Calculated properties

Neutral V$_{C}$ in Zr$_{3}$CN (R3c) (30 atoms per supercell, pure elements as reference) was studied in DFT-r2SCAN, where its formation energy equals 1.78 eV. Neutral H$_{i}$ in Zn$_{5}$S$_{2}$Te$_{3}$ (Cm) (30 atoms per supercell, pure elements as reference) was studied in MACE-MPA-0+D3(BJ) (machine-learned potential), where its formation energy equals 1.05 eV.